formula & space group & functional & remark & formation energy [eV/atom] \\
\hline
trigonal ordered Ga$_{0.75}$Al$_{0.25}$Sb$_{0.25}$As$_{0.75}$ & P3m1, trigonal & SCAN+rVV10 & - & -0.32 \\
orthorhombic Cu$_2$Pt$_3$Ge & Cmmm, orthorhombic & r²SCAN & - & -0.28 \\
trigonal SnTi$_2$S$_3$Se$_3$ & P3m1, trigonal & rVV10 & - & -0.94 \\
orthorhombic AlAg$_4$ & Immm, orthorhombic & LDA & - & -0.07 \\
monoclinic ThMgI$_2$Br$_4$ & C2/m, monoclinic & r2SCAN+D3(BJ) & - & -1.86 \\
orthorhombic Al$_5$NAs$_4$ & Imm2, orthorhombic & LDA & doubtful: it includes the strain energy of another functional's geometry & -0.62 \\
trigonal Zn$_5$CdS$_4$Se$_2$ & P3m1, trigonal & MS0 & doubtful: the cell isn't fully relaxed & -0.74 \\
monoclinic BaOBr & C2/m, monoclinic & rSCAN & doubtful: it includes the strain energy of another functional's geometry & -2.25 \\
Ga5N3As2 & R3m & r2SCAN+SOC & doubtful: it includes the strain energy of another functional's geometry & -0.21 \\
CaPdAs & P-6m2 & SevenNet-l3i5 (machine-learned potential) & - & -0.98 \\
Mo2NiAl3 & R-3m & RPA@r2SCAN & - & -0.34 \\
rhombohedral PbCdO$_3$ & R-3, rhombohedral & r2SCAN+rVV10 & - & -1.18 \\
CaZn3Al & I4mm & PBEsol & - & -0.21 \\
cubic CoKCs$_2$H$_6$ & Fm-3m, cubic & RPA@r2SCAN & - & -0.22 \\
GaAl2BN4 & I-42m & vdW-DF2 & - & -1.05 \\
cubic Nb$_3$As & Pm-3n, cubic & WC & - & -0.41 \\